Calculated properties

compound & case & method & remark & shortest bond from adsorbate Zn to surface W [Å] & shortest bond from adsorbate C to surface W [Å] & largest change in Zn-C bond length on adsorption [Å] & largest change in C-C bond length on adsorption [Å] \\
\hline
ZnEt2 adsorbed on W(110), with half a layer of O in threefold hollows (2×1) & coverage 0.88 per nm², intact & r2SCAN+rVV10 & at best metastable, as a reacted form is lower in r2SCAN+rVV10 & 2.69 & 2.39 & 0.230 & -0.010 \\